Calculated properties

Crystal; System; Method; Remark; Result
H-passivated Ge(111) (one H per top Ge atom) in which 7.2 H/nm² have been swapped for F; removal of one surface atom as GeF2(g), 1.25 nm² cell; rev-vdW-DF2//r2SCAN+rVV10; "not checked against measurements; an upper bound"; energy required for removal at the least strongly held site found, any ligands being taken from the surface 1.76 eV
gallium monoarsenide; magnesium substitutional on gallium neighboring a tellurium substitutional on arsenic (Mg_Ga–Te_As), charge 0; r²SCAN; "such values missed their lab check; one k-point can split like atoms by about 0.3 eV"; "initial-state contribution to the As 3d XPS binding-energy shift from the pristine crystal, averaged over 3 atoms 3.2 Å from the defect centre -0.53 eV; initial-state contribution to the As 3d XPS binding-energy shift from the pristine crystal, averaged over 3 atoms 5.2 Å from the defect centre 0.10 eV"
hydroxylated (010) surface of β-Ga2O3 with terminal and bridging OH densities of 5.8 and 5.8 nm⁻², respectively; reaction O-H* + In(NMe2)3 → O-In(NMe2)2* + HNMe2 (first ligand exchange), 1.37 nm² cell; r2SCAN+rVV10; a more strongly bound state lies off this path; "change in activation energy on including ZPE, with the adsorbed state as the initial state -0.14 eV; ΔE_ZPE of adsorption, prior to reaction 0.08 eV"
the gas-phase dissociation WCl5(OSiMe3)⁺ → WCl5⁺ + OSiMe3; -; ωB97M-V//ωB97X-D3(BJ); "not checked against measurements; the ion is at best metastable"; dissociation energy D_0 2.75 eV
(0001)-oriented β-Si3N4 with surface concentrations of 6.0 × 10¹⁴ NH2/cm² and 6.0 × 10¹⁴ NH/cm²; "Sb atom (in C4H12N2Sb; bonded to 2 N, and to N of the surface) of the adsorbed product of the step N-H* + Sb(NMe2)3 → N-Sb(NMe2)2* + HNMe2, coverage 0.67 per nm²"; PBEsol ΔSCF on r2SCAN+rVV10 geometries; "its lab check passed, but had no case like this; its calibration, in a metal, may not carry over; the product may have lower forms; less sure, as electrons probably drifted into a level that the hole pulls down"; binding energy Eb of the antimony 3d5/2 level with respect to the vacuum level of the surface without adsorbates (calibrated to one measured line) 533.50 eV
Al_ads on the Se surface of free-standing monolayer 2H-MoSSe (Janus); -; r2SCAN+rVV10 + spin-orbit coupling; such values missed their lab check; "(+/0) thermodynamic transition level above the valence band edge 1.18 eV; (+/0) thermodynamic transition level below the conduction band edge 0.42 eV; CTL (+1/0) w.r.t. vacuum -4.64 eV; (0/-) thermodynamic transition level above the valence band edge 1.97 eV; (0/-) thermodynamic transition level below the conduction band edge -0.38 eV; CTL (0/-1) w.r.t. vacuum -3.84 eV"
the reaction SiCl* → Cl* + Si* on Si-terminated NbSi2(10-12) precovered with 3.9 N per nm²; 1.53 nm² cell; rev-vdW-DF2; "not checked against measurements; the surface itself rearranges; the layer rearranges into a lower form than its reference; the layer has a lower arrangement that the search missed; the search may have missed a lower arrangement of the layer"; energy change of the surface reaction, each species adsorbed on its own 0.01 eV
gaseous Ta(NtBu)(OH); name: (tert-butylimido)(hydroxo)tantalum; G0W0@ωB97X-D3(BJ)//ωB97X-D3(BJ); "not checked against measurements; spin-contaminated"; "electron binding energy of occupied level 7, numbered downward from the highest with degenerate levels taken together 13.1 eV; electron binding energy of occupied level 8, numbered downward from the highest with degenerate levels taken together 13.9 eV; electron binding energy of occupied level 9, numbered downward from the highest with degenerate levels taken together 15.2 eV; electron binding energy of occupied level 10, numbered downward from the highest with degenerate levels taken together 15.4 eV; electron binding energy of occupied level 11, numbered downward from the highest with degenerate levels taken together 17.3 eV; electron binding energy of occupied level 12, numbered downward from the highest with degenerate levels taken together 17.7 eV"